Simulation summary

brannerite-type ZnV2O6 | r2SCAN+U | net moment: 0.00 μB per atom
YbC6 (P6_3/mmc, hexagonal) | r2SCAN+rVV10 | net moment: 0.00 μB per atom
PaCBr (P4/nmm, tetragonal) | r2SCAN+D4 | net moment: 0.00 μB per atom
BeZnPoTe (Pmc2_1, orthorhombic) | r2SCAN+rVV10 | net moment: 0.00 μB per atom
SrSI (P2_1/c, monoclinic) | rev-vdW-DF2 | net moment: 0.00 μB per atom
YMg2 (P4/nmm, tetragonal) | DFT (r2SCAN) | net moment: 0.00 μB per atom
Ba3Sb2O3 (R-3, rhombohedral) | DFT (r2SCAN) | net moment: 0.00 μB per atom
MgCu3ZnIn (R3m) | DFT (r2SCAN) | net moment: 0.00 μB per atom